r2SCAN predicts that Ba₃PdAg (Cmcm) has a shortest Ba–Pd bond length of 3.15 Å and a shortest Ba–Ag bond length of 3.43 Å.

r2SCAN predicts that MgPd3Au (C2/c) has a mean net atomic charge of Mg from Bader analysis of 1.62 e, a mean net atomic charge of Pd from Bader analysis of -0.37 e and a mean net atomic charge of Au from Bader analysis of -0.52 e.